vdW-DF2 gives orthorhombic Cu₂GeSe₃ (Cmc2₁, #36) an energy relative to the Imm2 phase of 19.10 meV per atom.